Computed values

r2SCAN+rVV10 run on W3Ta2Zr2O2 (space group #139), (001) face finished: specific surface energy = 2.64 J m-2
r2SCAN+rVV10 run on CaFe4As2O24S4 (space group #1) finished: net spin moment = 0.00 Bohr magnetons per atom
r2SCAN+rVV10 run on SbN9 (space group #2), (2-11) face finished: specific surface energy = 0.23 J m-2
r²SCAN run on AlGa2In5As8 (space group #81), (103) face finished: specific surface energy = 0.79 J m-2